Computed values

Cd2Zn2SeTe3 [Pmm2, #25] by DFT (LDA) → electron band mass 0.06 mₑ
Hf2TaNbSi2 [Immm, #71] by DFT (PBEsol) (remark: doubtful: it relaxed to a cell whose proportions differ from the given one's by over 8%) → electronic density of states near the Fermi level (within about 0.4 eV) 0.485 states/eV per atom, highest Γ-point phonon frequency of the simulation cell 373.7 cm-1
cobalt orthovanadate (Co3V2O8) [P-1, #2] by PBEsol+SOC → net spin moment 0.69 μB per atom
silver nitrate (AgNO3) [R-3c, #167] by DFT (PBEsol) → calculated band gap 0.00 eV
Nb2MoRu [Fm-3m, #225] by AM05 → electronic density of states near the Fermi level (within about 0.2 eV) 0.533 states/eV per atom, average Fermi velocity 3.619 10⁵ m/s
AuCu2SbS4 [I-42m, #121] by HSEsol (remark: without LO-TO splitting) → highest optical phonon frequency at Γ 365 cm-1
TiPdZnAl [F-43m] by hybrid DFT (HSE06) → elastic stiffness coefficient c44 82.46 GPa, Voigt-Reuss-Hill Poisson ratio ν_VRH 0.367
BaScSb [P4/nmm, #129] by DFT (PBEsol) → a-axis length 4.612 angstrom, unit cell dimension c 8.962 angstrom, density 5.297 g/cm^3, mean nearest-neighbour distance 3.147 angstrom, average distance from Sc to its 8 nearest neighbors 3.120 angstrom
Ca3La2 [R-3m, #166], under 8 GPa by DFT (LDA) → electronic density of states near the Fermi level (within about 0.2 eV) 1.405 states/eV per atom
Ta2Pb [I4/mmm, #139] by PET-OMat-S (machine-learned potential) → lowest zone-centre optic mode frequency (negative when imaginary) 113.3 cm-1
HfTi2GeO8 [Imm2, #44] by DFT (r2SCAN) → V/N 10.7 Å³/atom
Ca3Hf2O7 [I4/mmm, #139] by DFT (r2SCAN) → lowest zone-centre optic mode frequency (negative when imaginary) -143.6 cm-1